PBE0-D3(BJ) on r2SCAN+rVV10 geometries run on hydrogenated amorphous silicon carbon nitride (SiCN:H) with 39 at.% H (model composition Si36N22C28H54), reaction Si-CH3 + HF → Si-F + CH4 of one molecule with one Si-CH3 bond, for one 1.86 Å Si–C bond selected for low transition-state energy, attacked Si coordinated by 2 N and 2 C, leaving C by 3 H and 1 Si, at 110°, 111° and 112° to the breaking bond (remark: not checked against measurements; the glass is a bond-switching model) finished: energy of the molecule beside the bond before it reacts (relative to the free gas and the empty glass) = -0.25 eV
PBE0-D3(BJ) on r2SCAN+rVV10 geometries run on borophosphosilicate glass with three B and two P to 14 Si (modelled as Si28B6P4O75), reaction P=O + HF → P(F)-OH of one molecule with one P=O bond, at one 1.45 Å bond picked as typical, with the attacked P bonded to O at 1.45, O at 1.57, O at 1.57 and O at 1.58 Å, and the double bond's O to P at 1.45 Å, the 1st of 2 such (remark: not checked against measurements; the glass is a bond-switching model) finished: energy of the molecule beside the bond before it reacts (relative to the free gas and the empty glass) = -0.60 eV
r2SCAN on r2SCAN+rVV10 geometries run on carbon-doped oxide (SiCOH) with two CH3 for every three Si (amorphous Si27C18O45H54 model), reaction Si-O + HCl → Si-Cl + H-O of one molecule with one Si-O bond, one site selected for low final-state energy, d(Si–O) = 1.64 Å, ∠Si–O–Si = 140°, attacked Si with 3 O and 1 C neighbors, leaving O with 2 Si (remark: not checked against measurements; the glass is a bond-switching model) finished: energy of the molecule beside the bond before it reacts (relative to the free gas and the empty glass) = 0.02 eV
rev-vdW-DF2 on r2SCAN+rVV10 geometries run on normal-density amorphous SiO2 generated by bond switching, reaction Si-O + H2O → Si-OH + H-O of one molecule with one Si-O bond, single 1.62 Å bond picked for low TS energy, attacked Si 4-fold coordinated by O, leaving O 2-fold coordinated by Si, bond angle at that O 122° (remark: not checked against measurements; the glass is a bond-switching model) finished: energy of the molecule beside the bond before it reacts (relative to the free gas and the empty glass) = -0.51 eV